Calculated properties

When the aqueous cleavage of the Si-O bond of Si(OH)2-O in the ring Si(OH)2O(Si(OH)2O)2 (a cluster model of strained SiO2) by HF2⁻ (3 additional explicit water molecules, 1 M etchant, associative mechanism) is calculated with r2SCAN-D4/SMD//B3LYP-D4 (remark: this method missed its lab check), the G_rel of the intermediate (adduct, 25 °C, separated reactants as reference) is 1.2 kJ mol⁻¹.
We ran PBE0-D3(BJ)/SMD//B3LYP-D4 on Si-Si oxidation in SiH(SiH3)F-SiH3 (Si cluster model) by aqueous H2O2 + HF (stepwise oxidation mechanism, with 3 additional explicit waters, etchant as a preformed complex at 1 M) (remark: this method missed its lab check) and found that its G_rel of the intermediate (adduct, 25 °C, separated reactants as reference) is 42.6 kJ mol⁻¹, its Gibbs free energy of TS2 relative to the free reactants at 25 °C (2 Si–O bonds form, Si–Si breaks and O–O breaks) is 73.8 kJ mol⁻¹ and its ΔG(separated reactants → product complex) at 25 °C is -485.7 kJ mol⁻¹.
We ran ωB97M-V/SMD//B3LYP-D4 on HF2⁻-mediated Ge–Ge scission of Ge(SiH3)2(OH)-GeH3 (a cluster representing SiGe) in aqueous medium (3 extra explicit H2O, [etchant] = 1 M, direct route, no adduct) (remark: this method missed its lab check) and found that its ΔG(separated reactants → intermediate) at 25 °C, with the bond cleaved and a new substituent on the central atom is 115.8 kJ mol⁻¹, its G(TS2) − G(separated reactants) for H transfer at 25 °C is 125.8 kJ mol⁻¹ and its ΔG(separated reactants → product complex) at 25 °C is 7.2 kJ mol⁻¹.
When the aqueous cleavage of the Si-O bond of Si(OH)3-OAl(OH)3⁻ (a cluster model of a silicate of Al) by acid hydrolysis with H3O⁺ (3 additional explicit water molecules, 1 M etchant, associative mechanism) is calculated with LC-ωPBE-D3(BJ)/SMD//B3LYP-D4 (remark: this method missed its lab check; includes the metal's uptake of water; the metal may hold too few waters; forms with a further bridge, which can be much lower, were left out), the G_rel of the intermediate (adduct, 25 °C, separated reactants as reference) is 51.0 kJ mol⁻¹, the Gibbs free energy ΔG at 25 °C of the second transition state, involving cleavage of the Si–O bond and 2 hydrogen transfers, referenced to infinitely separated reactants is 62.2 kJ mol⁻¹ and the ΔG(separated reactants → product complex) at 25 °C is 4.8 kJ mol⁻¹.